Crystal	Space group	System	Functional	Remark	Result	measured
CNH₆F	R3m	-	r2SCAN+D3(BJ)	without LO-TO splitting	highest zone-center phonon 3136 cm⁻¹	-
HfNiRhIn	F-43m	lattice fixed to that of HfRuRhIn	HSE06	without LO-TO splitting	highest zone-center phonon 168 cm⁻¹	-
HfPbO₄	P-42₁m	lattice fixed to that of HfSnO₄	r2SCAN	-	mean distance to the nearest neighbour 2.051 Å; mean distance from the Pb site to its 6 nearest neighbours 2.116 Å	-
PbGe3Si	Imm2	+3% uniaxial strain along [010], other dimensions held	HSE06	-	calculated band gap 0.00 eV	-
Ba₂ZrTiN₄	P4mm	(001) in-plane biaxial strain of +1.2%	LAK	-	energy relative to the unstrained cell 3.169 meV/atom; mean in-plane stress, positive in tension 2.487 GPa	-
Li₇TaO₆	R3	(11-20) in-plane biaxial strain of -1.5%	r2SCAN	without LO-TO splitting	highest zone-center phonon 770 cm⁻¹	-
Ag2Al2Se3Te	C2	-	r2SCAN	-	mean distance from Ag to its 4 nearest neighbours 2.704 Å	-
β-Ti₃Au	Pm-3n	-	OFR2	-	density of states within about 0.2 eV of the Fermi level 0.926 states/eV per atom	-
In₅GaAs₂Sb₄	P3m1	-	r2SCAN	-	volume 32.0 Å³ per atom	-
FeAu₅	Cmmm	lattice fixed to that of PdAu₅	PBEsol	-	magnetic moment 0.53 μB per atom	-
BeCu₂Br₄	I-42m	-	PBEsol+D3(BJ)	-	hole mass (harmonic mean over directions) 1.262 m_e	-
Ag2CuSbS4	I-4	-	PBEsol	-	volume 21.7 Å³ per atom	-
WHfNbO₆	P312	-	rMS-RPBEl	-	density of states within about 0.2 eV of the Fermi level 0.809 states/eV per atom	-
PuCl₃	P6₃/m	ε_biax = +4.5% in the (0001) plane, all other strains zero	SOGGA	-	largest spin moment on one atom 5.011 μB; energy relative to the unstrained cell 19.63 meV/atom; mean in-plane stress, positive in tension 2.777 GPa	-
Lu₃BiSb₂O₆	C2/m	-	r2SCAN	-	volume 17.0 Å³ per atom	-
CaYIr₄	F-43m	(001) in-plane biaxial strain of +3%	r2SCAN	-	volume 18.3 Å³ per atom	-
Sc4TiVPd6	C2/m	-	r2SCAN	doubtful	formation energy -0.73 eV per atom	-
WMoRu₃Ag₃	Amm2	-	LDA	-	density of states within about 0.2 eV of the Fermi level 0.628 states/eV per atom	-
Hf₃Co₄Zn	R-3m	-	rev-vdW-DF2	-	density of states within about 0.2 eV of the Fermi level 0.543 states/eV per atom; spin polarisation near the Fermi level 29.94 %; largest spin moment on one atom 0.692 μB	-
LaZn₂GaAl	Imm2	-	r2SCAN	-	density of states within about 0.2 eV of the Fermi level 0.277 states/eV per atom; Drude plasma energy (mean over directions) 4.575 eV; resistivity times mean free path, ρλ (mean over directions) 18.34 10⁻¹⁶ Ω m²	-
quartz (SiO₂)	P3₂21	-	rSCAN	doubtful: it includes the strain energy of another functional's geometry	formation energy -3.07 eV per atom	formation enthalpy -3.15 eV/atom (α-quartz, 298 K)
C49 TiSi₂	Cmcm	uniaxial [001] strain of +4.5%, laterally clamped	r2SCAN+D3(BJ)-ATM	-	density of states within about 0.2 eV of the Fermi level 0.263 states/eV per atom; energy relative to the unstrained cell 27.43 meV/atom; uniaxial stress, positive in tension 13.36 GPa	-
In₂PbCl₆	R3	-	HSE06	-	calculated band gap 3.58 eV	-
ZrTiPt	P4/nmm	-	EAM (force field)	-	lowest optical phonon at the zone centre (negative if imaginary) 66.93 cm⁻¹	-
V₄Ni	C2/m	-	r2SCAN	-	volume 12.6 Å³ per atom	-
ZrHfNb₂N₄	P3m1	-	TPSS	-	volume 11.4 Å³ per atom	-
HgSbAs	R3m	-	WC	-	calculated band gap 0.00 eV	-
AgGaSSe	I2₁2₁2₁	-	r2SCAN	-	density 5.191 g/cm³; mean distance to the nearest neighbour 2.389 Å; lattice constant a 5.765 Å; lattice constant b 5.986 Å; lattice constant c 10.70 Å; mean distance from the Ga site to its 4 nearest neighbours 2.354 Å	-
LiO	C2/m	-	G0W0+BSE	-	binding energy of the lowest direct exciton 3.365 eV; energy of the lowest bright exciton 5.643 eV; refractive index at 589 nm with excitons 1.611	-
CsNa₂RhCl₆	R-3	-	MACE-MPA-0 (machine-learned potential)	-	lowest optical phonon at the zone centre (negative if imaginary) 35.09 cm⁻¹	-
RbBaSrO₆Br	R3m	-	r2SCAN	-	volume 17.2 Å³ per atom	-
FeCuS	P4/nmm	-	WC	-	density of states within about 0.2 eV of the Fermi level 0.413 states/eV per atom	-